1. zinc-blende ZnS, Ag_Zn defect: r²SCAN Q_Bader(Ag), q = -1 0.38 e
2. HfZrO4 in Cmmm, Ag on Hf's site: r²SCAN Q_Bader(Ag), q = +1 1.59 e, Q_Bader(Ag), q = 0 1.45 e, Q_Bader(Ag), q = -2 1.09 e, Q_Bader(Ag), q = -3 0.72 e